HSE06 on r2SCAN geometries run on a-InGaZnO₄ at a low density of 5.53 g/cm³, O atom (bonded to 2 In, 1 Ga and 1 Zn; 3.23 Å from the defect) at an O vacancy with one H 4.3 Å away (charge +1; as H on metal; the missing O was bonded to 3 Ga and 1 Zn; the metals nearest to the vacant site are Ga at 2.1 Å, Zn at 2.2 Å, Ga at 2.4 Å, Ga at 2.5 Å and Ga at 3.1 Å) (remark: such values missed their lab check; a learned potential made the glass; the structure isn't a minimum in HSE06) finished: ¹⁷O QCC (C_Q) = 3.72 MHz
HSE06 run on HfZrO4 (Pc), F on O's site next to Y on Zr's site, an ordered alloy, in its lowest form at each charge (remark: not checked against measurements) finished: change in defect formation energy at -1.5% volumetric strain under hydrostatic deformation, charge state -2, Fermi level at the VBM = 216 meV, change in defect formation energy at +1.5% volumetric strain under hydrostatic deformation, charge state -2, Fermi level at the VBM = -198 meV, change in defect formation energy at -2% biaxial strain in the (001) plane for charge state -2, with the Fermi level at the VBM = 154 meV, change in defect formation energy at +2% biaxial strain in the (001) plane for charge state -2, with the Fermi level at the VBM = -150 meV, ΔE_f (q = -2, E_F = E_VBM) at -1% strain under uniaxial stress along [100] = -14 meV, ΔE_f (q = -2, E_F = E_VBM) at +1% strain under uniaxial stress along [100] = 15 meV
rev-vdW-DF2 run on surface step Ir(acac)3* → Ir(acac)2* + acac* on a slab of Ir(211) carrying 1.1 preadsorbed acetylacetonate per nm², 1.82 nm² cell, acac: acetylacetonate (remark: DFT didn't follow the whole path) finished: Ir–O distance in the transition state, breaking bond = 2.05 angstrom, magnitude of the imaginary vibrational wavenumber at the saddle point, slab kept rigid = 33 cm-1, net QTAIM charge on the adsorbate in the transition state = -0.17 e, E_ZPE(TS) − E_ZPE(IS) = -0.05 eV
LAK with a full core hole on r2SCAN geometries run on amorphous In-Ga-Zn oxide (In:Ga:Zn = 3:2:1), O atom (neighbours Ga at 1.84 Å (which has 4 O), Zn at 1.89 Å (5 O), In at 2.00 Å (5 O)), defect-free, quenched sample 1, 1 eV broadening, energy scale calibrated to ZnO's measured peak (remark: not checked against measurements; a learned potential made the glass) finished: oxygen K-edge photoabsorption cross section at peak 1 of 4 = 0.93 Mb, absolute height of the 2nd of 4 peaks in the oxygen K-edge absorption spectrum = 0.94 Mb, photoabsorption cross-section σ at the 3rd of 4 O K-edge peaks = 0.44 Mb, O K-edge absorption cross section at the 4th of 4 peaks = 0.39 Mb
DD-PBE0 on HSE06 geometries run on HfO2 (Pca21), Al on Hf's site next to Si on Hf's site, charge 0, spin 1/2, about C1 symmetry (remark: a lower, rearranged state exists; the electron may be partly the host's own) finished: spin population summed over all Al atoms = -0.01 electrons, spin population summed over all Hf atoms = -0.01 electrons, spin population summed over all O atoms = 1.03 electrons, spin population summed over all Si atoms = 0.00 electrons
r²SCAN run on GaSb (gallium(III) antimonide) (F4̄3m), Fe_Ga at the Ga core of the 30° Shockley partial dislocation, Burgers vector 1/6⟨112⟩, line along ⟨110⟩, glide plane (111), core structure: glide set, with its core atoms paired along the line, one defect per 17.3 Å of line finished: distance between iron and its closest atom in the bulk, charge -1 = 2.61 angstrom, Löwdin charge of Fe in the bulk, charge state -1 = 0.85 e, local magnetic moment of Fe in the bulk host, charge state -1 (Hirshfeld partitioning) = 3.32 μB
r2SCAN+rVV10//rev-vdW-DF2 run on reaction HfH(NH2)CpCl2* → HfHCpCl2* + NH2* on Hf/N-terminated HfN(100) (remark: this method puts whole depositions too far uphill) finished: reaction energy for separately adsorbed reactants and products = 0.16 eV
r2SCAN on r2SCAN+rVV10 geometries run on clean GaN(101̄0), O atom (in O4Ru; bonded to Ru, and to Ga of the surface) of reacted RuO4 (split into O3Ru (on Ga and N) and O (on Ga)), surface coverage 1.01 nm⁻² (remark: other products may be lower; less sure, as electrons probably drifted into a level that the hole pulls down) finished: Bader charge on O in the core-hole state, including the charge of the hole = -0.64 e, gain in QTAIM electron population of the adsorbate due to the core hole (exaggerates the charge transfer) = 0.56